First-principles data

Calculations on a surface Si atom (bonded to 4 O, and to N of the adsorbate; 1.4 Å below the adsorbate-free surface's top heavy atom) beside intact adsorbed SiH2(NHtBu)2 on dried amorphous SiO$_2$ surface with strained, exposed Si and a free OH density of 1.4 nm⁻² (coverage 0.69 per nm²) with r2SCAN on r2SCAN+rVV10 geometries (remark: one small patch, and a learned potential made the glass; the surface is metastable, as it has a lower form) yield an initial-state Bader charge of Si (no core hole) of 3.20 e and a final-state Bader charge of Si, including the core-hole charge of 3.24 e.
With DFT-r2SCAN, we obtain for interstitial Fe in 4H-SiC [P63mc] (4H polytype, charge -2, atom: Si with 4 C at 1.88 to 1.95 Å and 1 Fe at 2.21 Å, 2.2 Å from the defect) a ground-state partial charge on silicon from Bader analysis of 2.63 e and a shift in the QTAIM atomic charge of Si from its value in the defect-free crystal of -0.10 e.
Calculations on an added Si atom (bonded to 5 O at 1.71 to 1.84 Å; 2.2 Å into the amorphous Al2O3 from the electrode's outer plane) at Si on Al's site (2.2 Å into the amorphous Al2O3 from the electrode's outer plane) in a stack of metal-insulator-metal stack (amorphous Al$_2$O$_3$, TiN(001) electrodes, O excess of 5.2 atoms/nm²) with DFT-r2SCAN (remark: one small model of the interface; the stack has a lower, rebuilt form) yield a ground-state atoms-in-molecules (AIM) charge on Si of 3.28 e and an electron gain on the core-hole atom in bands within about 1 eV of the Fermi level of 0.03.
With r2SCAN on r2SCAN+rVV10 geometries, we obtain for a surface Si atom (bonded to Si and 2 Ge, and to As of the adsorbate; 0.4 Å below the adsorbate-free surface's top heavy atom) beside reacted AsH3 (split into AsH2 (on Si) and H (on Si)) on bare Si0.5Ge0.5(100), with buckled dimers (p(2×2)) (coverage 0.82 per nm²) (remark: one random arrangement of the alloy; other products may be lower) an initial-state Bader charge of Si (no core hole) of 0.41 e and a final-state Bader charge of Si, including the core-hole charge of -0.68 e.
With r2SCAN on r2SCAN+rVV10 geometries, we obtain for a Si atom (bonded to 2 N and 2 C) of intact adsorbed SiMe2(NMe2)2 on pristine anatase TiO$_2$(101) (coverage 0.86 per nm²) an initial-state Bader charge of Si (no core hole) of 2.90 e, a final-state Bader charge of Si, including the core-hole charge of 2.22 e and a ΔN$_{Bader}$ of the adsorbate (core-hole state minus ground state, overestimates charge transfer) of 0.15.
With r2SCAN on r2SCAN+rVV10 geometries, we obtain for a surface Si atom (bonded to 3 N, and to F of the adsorbate; 0.4 Å above the adsorbate-free surface's top heavy atom; one of 2 alike) beside reacted WF6 (split into F4W (on N) and 2 × F (on Si)) on pristine (10$\bar{1}$0) facet of β-phase Si$_3$N$_4$ (coverage 0.76 per nm²) (remark: other products may be lower) an initial-state Bader charge of Si (no core hole) of 3.14 e, a final-state Bader charge of Si, including the core-hole charge of 3.20 e and a spread of the Si 2p3/2 initial-state shifts across like atoms (highest minus lowest) of 0.07 eV.
With r2SCAN on r2SCAN+rVV10 geometries, we obtain for a Si atom (in SiH3; bonded to 3 H, and to 3 Ta of the surface) of the adsorbed product of the step SiH4 → SiH3* + H* on Ta(110) (clean surface) (coverage 0.81 per nm²) (remark: the product may have lower forms) an initial-state Bader charge of Si (no core hole) of 1.08 e, a final-state Bader charge of Si, including the core-hole charge of 0.15 e and a ΔN$_{Bader}$ of the adsorbate (core-hole state minus ground state, overestimates charge transfer) of 1.02.
With r2SCAN on r2SCAN+rVV10 geometries, we obtain for a Si atom (in H4Si2; bonded to 2 H and Si, and to N of the surface; one of 2 alike) of reacted Si2H6 (split into H4Si2 (on N) and 2 × H (on Al)) on clean (10$\bar{1}$0) surface of AlN (coverage 1.08 per nm²) (remark: other products may be lower) an initial-state Bader charge of Si (no core hole) of 2.07 e, a final-state Bader charge of Si, including the core-hole charge of 1.16 e and a ΔN$_{Bader}$ of the adsorbate (core-hole state minus ground state, overestimates charge transfer) of 0.51.
Calculations on a Si atom (in C5H16NSi, which has no bond to the surface; bonded to 3 C and N) of reacted SiMe3(NMe2) (turned into C5H16NSi (with H from the slab, with no bond to the surface)) on zinc-blende ZnS(110) surface with one H$_2$S for every top-layer Zn, a third of them dissociated into SH and H (coverage 0.82 per nm²) with r2SCAN on r2SCAN+rVV10 geometries (remark: the surface is metastable, as it has a lower form; other products may be lower) yield an initial-state Bader charge of Si (no core hole) of 2.83 e, a final-state Bader charge of Si, including the core-hole charge of 2.00 e and a ΔN$_{Bader}$ of the adsorbate (core-hole state minus ground state, overestimates charge transfer) of 0.11.
Calculations on a surface Si atom (bonded to 2 Si, and to C of the adsorbate; 0.3 Å above the adsorbate-free surface's top heavy atom) beside intact adsorbed pyridine on clean silicon (111) surface with its 2×2 adatom–rest-atom reconstruction (coverage 0.65 per nm²) with r2SCAN on r2SCAN+rVV10 geometries (remark: the real surface's full reconstruction is left out) yield an initial-state Bader charge of Si (no core hole) of 0.63 e and a final-state Bader charge of Si, including the core-hole charge of -0.42 e.
Calculations on Si on Ni's site in amorphous Ni50Zr50 (mean over sites) with DFT-r2SCAN (remark: a learned potential made the glass) yield a net Bader charge of Si of -1.66 e, a Bader volume of Si of 21.9 Å^3, an on-site magnetic moment of Si of 0 μB and a nearest-neighbour distance from Si of 2.47 Å.